[DFT-HSE06] SrAl₂S₄ (I422, no. 97): volume = 23.7 Å³/atom